First-principles data

compound  space group  system  theory  remark  result
ordered Sc0.2In0.2Ga0.2Al0.4N  C222_1  -  r2SCAN  -  energy of mixing from In2GaAl2N5 and Sc2GaAl2N5 in the I-4m2 structure -8.882 meV/atom
CrRh  P4/mmm  -  MACE-MPA-0 (machine-learned potential)  -  shear modulus (Hill average) 125.7 GPa; Young's modulus (Hill average) 307.3 GPa; elastic constant C11 353.0 GPa; elastic constant C12 31.04 GPa; elastic constant C13 139.6 GPa; elastic constant C33 360.0 GPa
MgBeSe2  I-42d  -  MS1  -  mean electron mass 0.39 m_e
NiP2  Pnnm  Co atom occupying a Ni lattice site, 1-in-8 replacement  r2SCAN  -  lattice constant a 4.397 Å; lattice constant b 5.448 Å; lattice constant c 3.413 Å; mean distance from the doped site to its 6 nearest neighbours 2.222 Å; change in volume per atom -0.653 %
GeKTe3  P-1  (001) face, 19.6-Å-thick slab  PBEsol  -  surface energy 0.2 J/m2
Ta9Re2Si16  P1  far pair  r2SCAN  -  shortest distance between the two Re atoms 4.420 Å
AsCoMg  Pnma  (110) face, 10.1-Å-thick slab  r2SCAN+rVV10  doubtful: it includes the strain energy of another functional's geometry  surface energy 1.5 J/m2
Nb4Ru5Zn  P4/mmm  (110) face, 8.9-Å-thick slab  vdW-DF2  doubtful: it includes the strain energy of another functional's geometry  surface energy 1.5 J/m2
As3Ga7N2P2  P1  neutral vacant Ga site (site 4 of 7), periodic cell with 28 atoms  HSE06  -  computed widest gap near the Fermi level 0.627 eV; computed gap between filled and empty levels 0.000 eV
Al3V4  I4/mmm  (100) face, 7.8-Å-thick slab  r2SCAN  -  mean distance to the nearest neighbour 2.522 Å; distance between the film's outermost nuclei 6.206 Å; shortest distance between two atoms 2.382 Å
OSc2Zr  Cmmm  -  MACE-MPA-0 (machine-learned potential)  -  shear modulus (Hill average) 64.73 GPa; Young's modulus (Hill average) 162.9 GPa; Poisson's ratio (Hill average) 0.259; longitudinal speed of sound in a polycrystal 6.516 km/s; transverse speed of sound in a polycrystal 3.718 km/s; elastic Debye temperature 474.0 K
Ba2BiLi2Sb  P-6m2  (11-20) face, 4.9-Å-thick slab  r2SCAN  -  surface energy 0.6 J/m2
TiBr2  C2/m  sheet, 2 layers  rVV10  -  electron affinity 4.3 eV
BeHg2S3  Cmc21  -  PET-OMat-S (machine-learned potential)  -  energy of formation -0.4 eV/atom
Pd3In  Pm-3m  Au substituting for In, 1 in 8  LAK  -  density of states within about 0.4 eV of the Fermi level 0.720 states/eV per atom
ordered Cd0.5Hg0.5S  Pna2_1  (100) face, 14.3-Å-thick slab  PBEsol  -  electron affinity 4.9 eV